When SnSc2Se4 (R-3m) is calculated with GW (G0W0 from r²SCAN), the calculated direct gap E_g,dir is 1.894 eV.